Calculated properties

InAlP2 (001) covered by Yb3Si5 | r2SCAN with HSE06 band edges (remark: this method failed a lab check: a barrier's change between two contacts on one III–V crystal; this method failed a lab check: a barrier's change between two nitrides or other such compounds on Si or Ge) | Schottky barrier Φ_n 0.330 eV | Schottky barrier Φ_p 1.90 eV
rhombohedral BaTiO3 (11-20)/cubic CaO (100) interface | r2SCAN+rVV10 | work of separation W_sep 0.710 J m-2 | shortest interatomic distance across the interface 2.27 Å | interfacial dipole 0.559 eV
hexagonal SrAgP (10-12)/tetragonal Si3Ge (210) [diamond structure (310)] heterostructure | r2SCAN+rVV10 with HSE06 band edges | ΔE_v (SrAgP relative to Si3Ge) 0.237 eV | ΔE_c (SrAgP relative to Si3Ge) 0.355 eV
fcc Ni (100)/tetragonal TiGa3 (001) interface | r2SCAN+rVV10 | work of separation W_sep 4.35 J m-2 | shortest interatomic distance across the interface 2.33 Å | contact potential difference Φ(Ni) − Φ(TiGa3) 0.816 eV
orthorhombic Sc2Se3 (001)/cubic BaS (100) heterostructure | r2SCAN+rVV10 with HSE06 band edges | ΔE_v (Sc2Se3 relative to BaS) 0.572 eV | ΔE_c (Sc2Se3 relative to BaS) -1.24 eV
Al0.125Ga0.875As/GaAs0.5P0.5 on GaAs(001) | HSE06+SOC | ΔE_c (GaAs0.5P0.5 relative to Al0.125Ga0.875As) 0.221 eV | ΔE_v (Al0.125Ga0.875As relative to GaAs0.5P0.5) 0.0741 eV | calculated band gap of Al0.125Ga0.875As 1.44 eV | calculated band gap of GaAs0.5P0.5 1.73 eV
hexagonal PdTe (10-10)/fcc Cu (111) interface, lattice match 4 | r2SCAN+rVV10 | work of separation W_sep 1.87 J m-2 | shortest interatomic distance across the interface 2.50 Å | contact potential difference Φ(PdTe) − Φ(Cu) 0.0397 eV
R-3m Ba3Nb2O8(01-12) on P4mm BaTiO3(100) | r2SCAN+rVV10 with HSE06 band edges | ΔE_v (Ba3Nb2O8 relative to BaTiO3) -0.629 eV | ΔE_c (Ba3Nb2O8 relative to BaTiO3) 2.28 eV